Crystal & Symmetry & Theory & Mass density [g/cc] & Energy relative to competing phases [meV/atom] & Cohesive energy (E_coh) [eV atom⁻¹] & Density of states at the Fermi level [per eV per atom] \\
\hline
MgNiGe3As4 & P63/mmc & r2SCAN+rVV10 & 5.60 & 380 & 3.34 & 0.57 \\